We ran r²SCAN+rVV10 on Sn4Au3SiP6 (I-42m) and found that its mass per unit volume is 7.10 g/cm3 and its cohesion energy is 3.74 eV per atom. We ran r2SCAN meta-GGA on Cs2TiSnMo2O8(AsO4)2 (P-1) and found that its mass per unit volume is 3.99 g/cm3, its E_hull (compound itself excluded from the hull) is 31 meV per atom and its cohesion energy is 5.04 eV per atom. We ran r2SCAN meta-GGA on CoNbGe (Pnma) and found that its mass per unit volume is 8.89 g/cm3, its E_hull (compound itself excluded from the hull) is 93 meV per atom, its cohesion energy is 5.43 eV per atom and its N(EF) is 0.32 per eV per atom. We ran r²SCAN+U on copper(II) metavanadate (P-1) and found that its mass per unit volume is 3.96 g/cm3 and its E_hull (compound itself excluded from the hull) is -3 meV per atom. When Be2NiCo (Fm-3m) is calculated with r2SCAN meta-GGA, the mass per unit volume is 6.60 g/cm3, the E_hull (compound itself excluded from the hull) is -4 meV per atom, the cohesion energy is 4.60 eV per atom and the N(EF) is 0.33 per eV per atom. We ran r²SCAN+rVV10 on Sn3PbO8 (P2) and found that its mass per unit volume is 7.84 g/cm3, its E_hull (compound itself excluded from the hull) is 19 meV per atom and its cohesion energy is 4.73 eV per atom. We ran r²SCAN+rVV10 on ZnCdHg (Fmmm) and found that its mass per unit volume is 10.62 g/cm3, its E_hull (compound itself excluded from the hull) is 70 meV per atom, its cohesion energy is 1.19 eV per atom and its N(EF) is 0.26 per eV per atom. We ran r2SCAN meta-GGA on K3PtIn (P-3m1) and found that its mass per unit volume is 3.01 g/cm3, its cohesion energy is 2.33 eV per atom and its N(EF) is 0.51 per eV per atom. When Sn2AlNaSb4 (I-4) is calculated with r2SCAN meta-GGA, the mass per unit volume is 4.62 g/cm3 and the cohesion energy is 2.74 eV per atom. We ran r2SCAN meta-GGA on Al6Au2Pt (P-3m1) and found that its mass per unit volume is 7.80 g/cm3, its E_hull (compound itself excluded from the hull) is 6 meV per atom, its cohesion energy is 4.43 eV per atom and its N(EF) is 0.31 per eV per atom. We ran r²SCAN+U on FeAlBP3O12 (P-3) and found that its mass per unit volume is 3.13 g/cm3 and its E_hull (compound itself excluded from the hull) is 6 meV per atom. We ran r²SCAN+rVV10 on ZrHfCl8 (P2) and found that its mass per unit volume is 3.40 g/cm3, its E_hull (compound itself excluded from the hull) is 0 meV per atom and its cohesion energy is 4.48 eV per atom. When BeB2O4 (R-3) is calculated with r2SCAN meta-GGA, the mass per unit volume is 3.16 g/cm3, the E_hull (compound itself excluded from the hull) is -25 meV per atom and the cohesion energy is 6.64 eV per atom. We ran r2SCAN meta-GGA on ZnSi3P2 (I-4m2) and found that its mass per unit volume is 3.02 g/cm3, its E_hull (compound itself excluded from the hull) is 57 meV per atom and its cohesion energy is 3.92 eV per atom. When InBaO (P4/mmm) is calculated with r2SCAN meta-GGA, the mass per unit volume is 6.42 g/cm3, the E_hull (compound itself excluded from the hull) is 99 meV per atom, the cohesion energy is 4.19 eV per atom and the N(EF) is 0.18 per eV per atom. When Sc2NiAs2 (P63/mmc) is calculated with r2SCAN meta-GGA, the mass per unit volume is 5.58 g/cm3, the E_hull (compound itself excluded from the hull) is 33 meV per atom, the cohesion energy is 4.94 eV per atom and the N(EF) is 0.24 per eV per atom. When RuSn3KF3 (Pm-3m) is calculated with r²SCAN+rVV10, the mass per unit volume is 6.49 g/cm3, the E_hull (compound itself excluded from the hull) is 133 meV per atom and the cohesion energy is 4.21 eV per atom. When SnAlF5 (P2_1) is calculated with r2SCAN meta-GGA, the mass per unit volume is 4.27 g/cm3, the E_hull (compound itself excluded from the hull) is 15 meV per atom and the cohesion energy is 4.83 eV per atom. When BaAg4Cd (P-6m2) is calculated with r2SCAN meta-GGA, the mass per unit volume is 8.04 g/cm3, the E_hull (compound itself excluded from the hull) is 8 meV per atom, the cohesion energy is 2.62 eV per atom and the N(EF) is 0.38 per eV per atom. When NiCoZrYSb2 (R3m) is calculated with r2SCAN meta-GGA, the mass per unit volume is 7.56 g/cm3, the E_hull (compound itself excluded from the hull) is 24 meV per atom and the cohesion energy is 4.90 eV per atom. We ran r2SCAN meta-GGA on Fe3Mn4 (P6/mmm) and found that its mass per unit volume is 6.99 g/cm3, its E_hull (compound itself excluded from the hull) is 67 meV per atom, its cohesion energy is 3.78 eV per atom and its N(EF) is 0.70 per eV per atom. We ran r2SCAN meta-GGA on Al7Ti (P4/mmm) and found that its mass per unit volume is 3.10 g/cm3, its E_hull (compound itself excluded from the hull) is 52 meV per atom, its cohesion energy is 3.90 eV per atom and its N(EF) is 0.56 per eV per atom. When FeHfSb (F-43m) is calculated with r2SCAN meta-GGA, the mass per unit volume is 10.30 g/cm3, the E_hull (compound itself excluded from the hull) is 82 meV per atom, the cohesion energy is 4.86 eV per atom and the N(EF) is 0.39 per eV per atom. We ran r2SCAN meta-GGA on V5P3N (P6_3/mcm) and found that its mass per unit volume is 5.84 g/cm3, its E_hull (compound itself excluded from the hull) is 97 meV per atom, its cohesion energy is 5.19 eV per atom and its N(EF) is 0.59 per eV per atom.